{"compound": "Hf2CN", "space_group": "P4/nmm", "system": "(100) surface plane, 9.7 Å film", "method": "r²SCAN", "average distance from each atom to its closest neighbor [angstrom]": 2.199, "slab thickness d between the centres of the outermost atoms [angstrom]": 8.022, "smallest interatomic separation [angstrom]": 2.098}
{"compound": "Cu2CdSiS2Te2", "space_group": "Fmm2", "system": "(110) surface, 8.6 Å film", "method": "HSEsol", "calculated lowest direct bandgap [eV]": 1.246}
{"compound": "Y4As3Sb", "space_group": "Cmmm", "system": "neutral Y vacancy (next to 5 As and 1 Sb), 32-atom cell, from the pure elements", "method": "r²SCAN", "energy of formation [eV]": 6.43}
{"compound": "zirconium nitride Zr4N3", "space_group": "I4/mmm", "system": "(100) surface plane, 9.1 Å film", "method": "PET-OMat-S (machine-learned potential)", "specific surface energy [J/m²]": 1.40}
{"compound": "iron silver copper oxide FeAg2CuO4", "space_group": "P2/m", "system": "Ag_Cu (q = 0), 32-atom cell", "method": "r²SCAN", "remark": "doubtful", "net spin magnetic moment per cell [μ_B]": 4.004, "maximum local spin moment [μ_B]": 1.638}
{"compound": "TiGeO4", "system": "thin (100)-oriented layer, about 9 Å thick (on the ordered crystal's own axes), with Hf for the outermost Ti", "method": "TM", "E_vac − E_CBM [eV]": 3.67}
{"compound": "Pu2O2S", "space_group": "P-3m1", "system": "neutral H interstitial, 30-atom cell, from the pure elements", "method": "TM", "remark": "doubtful: it includes the strain energy of another functional's geometry", "energy of formation [eV]": -0.20}
{"compound": "CuTl2PbN6O12", "space_group": "Fmmm", "method": "GGA-PBEsol", "maximum local spin moment [μ_B]": 0.448}
{"compound": "barium hafnium zirconium oxide Ba3Hf2ZrO9", "space_group": "P-3m1", "system": "V_O (q = 0) (next to 1 Hf and 1 Zr), 45-atom cell, from the pure elements", "method": "GGA-PBEsol", "energy of formation [eV]": 6.67}
{"compound": "Ag5Se4", "space_group": "I4/m", "system": "Au substituting for Ag (6-fold site), 1 in 15", "method": "GGA-PBEsol", "substitution energy E_sub [eV]": 0.10}
{"compound": "Y3CTe", "space_group": "Cmcm", "system": "(100) surface plane, 7.6 Å film", "method": "GGA-PBEsol", "average DOS within approximately ±0.2 eV of the Fermi level [states/eV per atom]": 0.694}
{"compound": "Cs3ZnH5", "space_group": "I4/mcm", "method": "HSE", "calculated largest gap near E_F [eV]": 3.704, "calculated HOMO-LUMO energy gap ΔE_HL [eV]": 3.704}
{"compound": "Co-Pt-Ni-Rh compound Co4Pt4NiRh5", "space_group": "Pm", "method": "GGA-PBEsol", "enthalpy of formation [eV/atom]": 0.05}
{"compound": "Ru-Ir-Pd compound RuIrPd", "space_group": "P3m1", "system": "(11-20) surface plane, 4.1 Å film", "method": "GGA-PBEsol", "specific surface energy [J/m²]": 2.91}
{"compound": "Co-Pt-Ni compound Co3Pt3Ni2", "space_group": "Immm", "system": "(100) surface plane, 5.4 Å film", "method": "GGA-PBEsol", "average DOS within approximately ±0.2 eV of the Fermi level [states/eV per atom]": 1.468, "DOS spin polarization near E_F [%]": -72.35, "maximum local spin moment [μ_B]": 2.088}
{"compound": "Li4Ti4Pt4AlGa3", "space_group": "I4mm", "method": "r²SCAN", "remark": "doubtful: the cell and its end members may not have kept one structure", "mixing energy relative to LiTiPtGa and LiTiPtAl in the P4/nmm structure [meV atom⁻¹]": 1.155}